First-principles data

methanol adsorbed on clean Au(111), molecularly adsorbed at 0.86 per nm² by r2SCAN+rVV10 (remark: the real surface's reconstruction is left out) => net atoms-in-molecules (Bader) charge on the adsorbate 0.04 e, change in work function on adsorption (ΔΦ) -0.49 eV
AlH(CH3)2 adsorbed on Al-terminated γ-TiAl(110) precovered with 3.7 CH3CH(CH3)O per nm², supercell area of 1.37 nm² by rev-vdW-DF2 (remark: an adsorbed state may be short-lived; the search may have missed a lower arrangement of the layer) => net QTAIM charge on the adsorbate -0.03 e, ΔΦ_ads 0.37 eV, highest harmonic wavenumber of the adsorbate 2995 cm^-1
atomic I adsorbed on Si-terminated MnP-type RhSi(011) (axes b < a < c) precovered with 8.8 I per nm², supercell area of 1.58 nm² by rev-vdW-DF2 (remark: the layer rearranges into a higher form than its reference, and a lower one may exist) => net QTAIM charge on the adsorbate -0.34 e, ΔΦ_ads -0.02 eV, highest harmonic wavenumber of the adsorbate 98 cm^-1
oxygen atom adsorbed on Al/Co-terminated CoAl (110) with a prior O coverage of 6.6 per nm², supercell area of 0.91 nm² by rev-vdW-DF2 => net QTAIM charge on the adsorbate -1.46 e, ΔΦ_ads 0.16 eV, highest harmonic wavenumber of the adsorbate 547 cm^-1
CH3CHI adsorbed on Ru(0001) already carrying 2.9 CH2CHCH2 adsorbates per square nanometre, supercell area of 1.02 nm² by rev-vdW-DF2 (remark: an adsorbed state may be short-lived) => net QTAIM charge on the adsorbate -0.29 e, ΔΦ_ads -0.14 eV, highest harmonic wavenumber of the adsorbate 3013 cm^-1
MoH2Cp2 adsorbed on Mo(321) precovered with 10.8 O per nm², 1.67 nm² cell by rev-vdW-DF2 (remark: an adsorbate's ring lies on the surface, and has nearly left its metal; an adsorbed state may be short-lived; it may split as it lands) => net QTAIM charge on the adsorbate -1.17 e, ΔΦ_ads -0.62 eV, highest harmonic wavenumber of the adsorbate 3153 cm^-1
SiH2Cl adsorbed on Ni-terminated δ-Ni2Si(100) (axes b < a < c) precovered with 2.9 PF3 per nm², 1.05 nm² cell by rev-vdW-DF2 (remark: the layer rearranges into a higher form than its reference, and a lower one may exist) => net QTAIM charge on the adsorbate 0.10 e, ΔΦ_ads -0.01 eV, highest harmonic wavenumber of the adsorbate 1577 cm^-1
atomic N adsorbate on Ge(111) capped with one H per top Ge atom, surface coverage 0.80 /nm² by r2SCAN+rVV10 (remark: at best metastable, as a reacted form is lower in r2SCAN+rVV10; a bond of the surface opens) => net atoms-in-molecules (Bader) charge on the adsorbate -1.19 e, adsorption-induced vacuum level shift 0.19 eV, adsorbate magnetic moment, Hirshfeld spin analysis, magnitude 0.61 μB
Si(OEt)4 adsorbed on bare GaN(10-10), molecularly adsorbed at 0.55 per nm² by r2SCAN+rVV10 (remark: partly dissociated, with a bond stretched by over 18%) => net atoms-in-molecules (Bader) charge on the adsorbate 0.10 e, adsorption-induced vacuum level shift -0.59 eV
atomic F adsorbed on Ru/Si-terminated CsCl-type RuSi(110) precovered with 15.4 F per nm², supercell area of 0.97 nm² by rev-vdW-DF2 (remark: the surface itself rearranges; the layer rearranges into a lower form than its reference; an adsorbed state may be short-lived; the layer has a lower arrangement that the search missed; the search may have missed a lower arrangement of the layer; may include a further rebuilding of the surface; the layer is metastable) => net QTAIM charge on the adsorbate -0.84 e, ΔΦ_ads 0.03 eV, highest harmonic wavenumber of the adsorbate 551 cm^-1
SiH2I2(ads) on (Co,Si)-terminated CoSi(100) with Cl preadsorbed at 8.5 nm⁻², supercell area of 1.17 nm² by rev-vdW-DF2 (remark: the surface itself rearranges; it may split as it lands) => net QTAIM charge on the adsorbate 0.04 e, ΔΦ_ads -0.08 eV, highest harmonic wavenumber of the adsorbate 2198 cm^-1
CHOH on Al-terminated NiAl(100) by rev-vdW-DF2 => net QTAIM charge on the adsorbate -1.57 e, ΔWF on adsorption, 1.0 nm² per adsorbate -0.28 eV, highest harmonic wavenumber of the adsorbate 3454 cm^-1
InCl3/m-HfO2(-111) (clean surface), molecularly adsorbed at 0.76 per nm² by r2SCAN+rVV10 => net atoms-in-molecules (Bader) charge on the adsorbate -0.10 e, adsorption-induced vacuum level shift 0.58 eV
CH2N adsorbed on the Al/Cu-terminated (101) surface of θ-CuAl2 by rev-vdW-DF2 => net QTAIM charge on the adsorbate -2.27 e, ΔWF on adsorption, 1.41 nm² per adsorbate -0.14 eV, highest harmonic wavenumber of the adsorbate 2946 cm^-1
MoO2Cl2/IrO2(110), clean surface, molecularly adsorbed at 0.83 per nm² by r2SCAN+rVV10 (remark: the thin slab distorts; at best metastable, as a reacted form is lower in r2SCAN+rVV10) => net atoms-in-molecules (Bader) charge on the adsorbate -0.19 e, change in work function on adsorption (ΔΦ) -0.71 eV
F2 adsorbed on fluorinated bixbyite In2O3(111), with 3.4 bridging F per nm², coverage 0.56 per nm², intact by r2SCAN+rVV10 (remark: at best metastable, as a reacted form is lower in r2SCAN+rVV10) => net atoms-in-molecules (Bader) charge on the adsorbate -0.37 e, adsorption-induced vacuum level shift 0.36 eV
SiH3(NiPr2)/Cu2O(111), clean surface, molecularly adsorbed at 0.81 per nm² by r2SCAN+rVV10 (remark: at best metastable, as a reacted form is lower in r2SCAN+rVV10) => net atoms-in-molecules (Bader) charge on the adsorbate 0.10 e, adsorption-induced vacuum level shift -0.77 eV
SiH(NMe2)3 adsorbed on Si(100)-(2×1), with one F on each dimer atom, molecularly adsorbed at 0.85 per nm² by r2SCAN+rVV10 => net atoms-in-molecules (Bader) charge on the adsorbate 0.13 e, adsorption-induced vacuum level shift -0.63 eV
SiH3SiH2 adsorbed on Si-terminated NbSi2(10-12) precovered with 16.3 F per nm², 1.53 nm² cell by rev-vdW-DF2 (remark: the surface itself rearranges; an adsorbed state may be short-lived; the layer has a lower arrangement that the search missed; may include a further rebuilding of the surface) => net QTAIM charge on the adsorbate 0.38 e, ΔΦ_ads -0.22 eV, highest harmonic wavenumber of the adsorbate 2208 cm^-1
adsorbed W(CO)6 on bare Ni(111), molecularly adsorbed at 1.20 per nm² by r2SCAN+rVV10 (remark: at best metastable, as a reacted form is lower in r2SCAN+rVV10) => net atoms-in-molecules (Bader) charge on the adsorbate -0.99 e, change in work function on adsorption (ΔΦ) 0.21 eV, adsorbate magnetic moment, Hirshfeld spin analysis, magnitude 0.11 μB
CH3CHI/Pt(111) by rev-vdW-DF2 => net QTAIM charge on the adsorbate 0.30 e, ΔWF on adsorption, 1.29 nm² per adsorbate -0.94 eV, highest harmonic wavenumber of the adsorbate 2996 cm^-1
cyclo[C(CH2CH3)CH(O)CHCHCH]* on Rh(100) by rev-vdW-DF2 => net QTAIM charge on the adsorbate -0.57 e, ΔWF on adsorption, 1.16 nm² per adsorbate -0.91 eV, highest harmonic wavenumber of the adsorbate 3068 cm^-1
HCOOH adsorbate on Ir(211) precovered with ethylcyclopentadienyl at an areal density of 1.6 nm⁻², supercell area of 1.82 nm² by rev-vdW-DF2 => net QTAIM charge on the adsorbate -0.03 e, ΔΦ_ads -0.22 eV, highest harmonic wavenumber of the adsorbate 3011 cm^-1
SiH3N(CH3)2 adsorbed on Si-terminated tetragonal WSi2(112) precovered with 4.8 CH3 per nm², 1.24 nm² cell by rev-vdW-DF2 => net QTAIM charge on the adsorbate 0.00 e, ΔΦ_ads -0.11 eV, highest harmonic wavenumber of the adsorbate 3001 cm^-1
SiH(NMe2)3 adsorbed on a free monolayer of WS2, molecularly adsorbed at 0.72 per nm² by r2SCAN+rVV10 => net atoms-in-molecules (Bader) charge on the adsorbate 0.01 e, adsorption-induced vacuum level shift -0.30 eV
SiHCl3 adsorbed on hydroxylated hexagonal La2O3(0001), with 10.0 OH per nm², coverage 0.83 per nm², intact by r2SCAN+rVV10 (remark: one of several forms of this termination; the surface is metastable, as it has a lower form; at best metastable, as a reacted form is lower in r2SCAN+rVV10) => net atoms-in-molecules (Bader) charge on the adsorbate 0.00 e, adsorption-induced vacuum level shift 1.71 eV
SiH2Br adsorbed on the Si-terminated HfSi(210) surface (b < c < a) by rev-vdW-DF2 => net QTAIM charge on the adsorbate -0.72 e, ΔWF on adsorption, 1.07 nm² per adsorbate 0.25 eV, highest harmonic wavenumber of the adsorbate 2082 cm^-1
W(CO)6 adsorbed on α-cristobalite SiO2(101) with 4.9 F per nm², coverage 0.61 per nm², intact by r2SCAN+rVV10 => net atoms-in-molecules (Bader) charge on the adsorbate 0.01 e, adsorption-induced vacuum level shift -0.13 eV
HNMe2 adsorbed on fluorinated α-Al2O3(0001), with 5.1 terminal F and 5.1 bridging F per nm², molecularly adsorbed at 0.73 per nm² by r2SCAN+rVV10 (remark: a bond of the surface opens) => net atoms-in-molecules (Bader) charge on the adsorbate 0.06 e, adsorption-induced vacuum level shift -1.29 eV
MoO adsorbed on O-precovered (11.8 nm⁻²) Si-terminated Mo3Si(110), supercell area of 1.35 nm² by rev-vdW-DF2 (remark: the surface itself rearranges; the layer rearranges into a higher form than its reference, and a lower one may exist; the layer has a lower arrangement that the search missed) => net QTAIM charge on the adsorbate -0.67 e, ΔΦ_ads -0.22 eV, highest harmonic wavenumber of the adsorbate 673 cm^-1
HI adsorbed on I-precovered (6.9 nm⁻²) Si-terminated NiSi2(111), supercell area of 1.15 nm² by rev-vdW-DF2 (remark: an adsorbed state may be short-lived) => net QTAIM charge on the adsorbate -0.01 e, ΔΦ_ads 0.03 eV, highest harmonic wavenumber of the adsorbate 2063 cm^-1
PtCl2(CO)2 adsorbed on a PtSi(011) slab (axes b < a < c), Si-terminated and precovered with 5.7 Cl per nm², supercell area of 1.58 nm² by rev-vdW-DF2 => net QTAIM charge on the adsorbate 0.00 e, ΔΦ_ads 0.02 eV, highest harmonic wavenumber of the adsorbate 2124 cm^-1